one-shot HSE06 on r²SCAN+rVV10 orbitals and geometries gives a freestanding Hf₀.₅Zr₀.₅O₂ membrane with (-111) faces and 5 cation layers, derived from the monoclinic P21/c polymorph (Hf/Zr/Hf/Zr plane sequence, bare faces) (remark: not checked against measurements; the k-mesh can miss a band edge) a VBM depth below the mean vacuum level of the two faces of 7.58 eV, an electron affinity χ (two-surface average) of 2.40 eV and a calculated energy gap (counting any surface states) of 5.18 eV. r²SCAN+rVV10 predicts that a free-standing (011) film of 8 cation layers cut from polar orthorhombic (Pca21) ZrO2 (polar axis c, with 1 × (OH⁻ added on the positive face and H⁺ added on the negative face) per 38 Å² cell) (remark: not checked against measurements; sensitive to the arrangement of H; the k-mesh can miss a band edge) has a surface ionization energy at the positive end of the polarization of 6.92 eV, a VBM depth below the vacuum level of the negative polar face of 5.78 eV, an electron affinity (positive polarization face) of 3.10 eV, an EA (negative polar face) of 1.96 eV and a calculated energy gap (counting any surface states) of 3.82 eV. one-shot HSE06 on r²SCAN+rVV10 orbitals and geometries gives a freestanding HfO₂ membrane with (111) faces and 2 cation layers, derived from the monoclinic P21/c polymorph (O → 2 F substitution, 4 per 49 Å² on each side) (remark: not checked against measurements; it may have no barrier to the lower form; only metastable; the k-mesh can miss a band edge) a VBM depth below the mean vacuum level of the two faces of 11.17 eV, an electron affinity χ (two-surface average) of 4.30 eV and a calculated energy gap (counting any surface states) of 6.86 eV.